DFT results

r2SCAN gives MgPbCdZnTe4 in No. 10 a mean bond length between the Zn site and its 6 nearest neighbours of 3.049 angstrom. r2SCAN predicts that the lithium zinc thorium telluride Li2ZnThTe4 in No. 10 has a mean bond length between the Zn site and its 6 nearest neighbours of 2.993 angstrom.